Computed values

Compound  Symmetry  System  Theory  N(E) within ~0.2 eV of E_F [states/eV per atom]
Ag6La5Sr  -  (010) film, roughly 8 Å in thickness, a {110} face of the cubic parent, outermost silver substituted with copper  MS-PBEl  0.968
V4Ru4Ir5  I4/m  (100) surface, 14.5 Å film  HSE12s  0.685